First-principles data

Formula  Space group  Functional  Computed energy gap [eV]
trigonal TiMo$_{2}$S$_{4}$Te$_{2}$  #156  r2SCAN+D3(BJ)  0.00